Rh3Co5 [P2/m] by r²SCAN => average nearest-neighbor distance around Co (CN = 12) 2.589 angstrom
Ti2CoIrGe2 [Pmc21] by r²SCAN => average nearest-neighbor distance around Co (CN = 12) 2.704 angstrom
Mn2CoIrNi5 [Cm] by r²SCAN => average nearest-neighbor distance around Co (CN = 12) 2.555 angstrom, average nearest-neighbor distance around Ir (CN = 12) 2.593 angstrom
Co<sub>2</sub>PdAu<sub>6</sub> [C2/m] by r²SCAN => average nearest-neighbor distance around Co (CN = 12) 2.833 angstrom
CoPt<sub>4</sub>Cu<sub>7</sub> [P2/m] by r²SCAN => average nearest-neighbor distance around Co (CN = 12) 2.645 angstrom, average nearest-neighbor distance around Pt (CN = 12) 2.655 angstrom
MnFeCo<sub>4</sub>Ni<sub>4</sub> [Pmm2] by PBEsol (remark: doubtful) => average nearest-neighbor distance around Co (CN = 12) 2.451 angstrom
Co<sub>2</sub>Pd<sub>2</sub>Ni<sub>5</sub> [C2/m] by r²SCAN => average nearest-neighbor distance around Co (CN = 12) 2.528 angstrom
CoPdPt<sub>2</sub>Cu<sub>10</sub> [Pm] by PBEsol => average nearest-neighbor distance around Co (CN = 12) 2.582 angstrom, average nearest-neighbor distance around Pd (CN = 12) 2.596 angstrom